Computed values

* As2 Ga1 In2 N1 (space group P3m1): hybrid DFT (HSE06) formation enthalpy -0.11 eV atom⁻¹
* As1 Ga2 Sb1 (space group P3m1): DFT-PBEsol (remark: doubtful) ⟨dNN⟩ 2.506 Å
* Al1 Au4 Ca2 Ga1 Mg2 (space group C222), under biaxial strain of -4.5% in the (010) plane: PET-OMat-S (machine-learned potential) average volume per atom 20.9 Å3/atom
* Al4 Au1 Ru3 (space group Pmmm): DFT-PBEsol bulk modulus K 202 GPa